{"formula": "EuRhF6", "sg": "P-1", "xc": "HSE06", "theoretical band-gap energy [eV]": 2.3}
{"formula": "Mg2Pt9Sb", "sg": "P4/mmm", "xc": "r²SCAN", "theoretical band-gap energy [eV]": 0.0}
{"formula": "Hf5Pd9P7", "sg": "Amm2", "xc": "r²SCAN", "theoretical band-gap energy [eV]": 0.0}
{"formula": "AgNbSe2", "sg": "P63/mmc", "xc": "r²SCAN", "theoretical band-gap energy [eV]": 0.0}
{"formula": "WSCl4 (tungsten thiotetrachloride)", "sg": "P-1", "xc": "HSE06", "theoretical band-gap energy [eV]": 2.8}
{"formula": "LiNpO2(PO4)", "sg": "P-1", "xc": "r²SCAN", "theoretical band-gap energy [eV]": 1.4}
{"formula": "V5Zn", "sg": "Cmmm", "xc": "r²SCAN", "theoretical band-gap energy [eV]": 0.0}
{"formula": "Na3LaTi2Nb2O12", "sg": "C2", "xc": "HSE06", "theoretical band-gap energy [eV]": 3.6}
{"formula": "V5Mo6Mn", "sg": "Immm", "xc": "r²SCAN", "theoretical band-gap energy [eV]": 0.0}
{"formula": "Ge3(BF4)F5", "sg": "P21/c", "xc": "HSE06", "theoretical band-gap energy [eV]": 6.3}
{"formula": "YbHf2Ir3", "sg": "P4/mmm", "xc": "r²SCAN", "theoretical band-gap energy [eV]": 0.0}
{"formula": "CsNdP4O12 (cesium neodymium tetraphosphate)", "sg": "P21/c", "xc": "HSE06", "remark": "4f levels left out", "theoretical band-gap energy [eV]": 7.5}
{"formula": "CsPmGeBr6", "sg": "P312", "xc": "HSE06", "remark": "4f levels left out", "theoretical band-gap energy [eV]": 4.3}
{"formula": "CoSnTeO6", "sg": "P-31c", "xc": "HSE06", "theoretical band-gap energy [eV]": 3.1}
{"formula": "YNiRhGe2", "sg": "I-4m2", "xc": "HSE06", "theoretical band-gap energy [eV]": 0.0}
{"formula": "Li4V2OF7", "sg": "Cm", "xc": "r2SCAN+U", "theoretical band-gap energy [eV]": 0.7}
{"formula": "Ti6BSb2", "sg": "P-62m", "xc": "r²SCAN", "theoretical band-gap energy [eV]": 0.0}
{"formula": "Ba2ReO3N", "sg": "Cmcm", "xc": "HSE06", "theoretical band-gap energy [eV]": 0.0}
{"formula": "CsTcHBr6", "sg": "P-1", "xc": "HSE06", "theoretical band-gap energy [eV]": 2.5}
{"formula": "Mg3Pd", "sg": "P63/mmc", "xc": "r²SCAN", "theoretical band-gap energy [eV]": 0.0}
{"formula": "La2TiRh4Ge3", "sg": "P-4m2", "xc": "r²SCAN", "theoretical band-gap energy [eV]": 0.0}
{"formula": "BaMg2ZnGe", "sg": "I4mm", "xc": "r²SCAN", "theoretical band-gap energy [eV]": 0.0}
{"formula": "Rb3La2SmTe6", "sg": "C2/m", "xc": "HSE06", "remark": "4f levels left out", "theoretical band-gap energy [eV]": 2.1}
{"formula": "ZnVP2O7", "sg": "P-1", "xc": "r2SCAN+U", "theoretical band-gap energy [eV]": 2.0}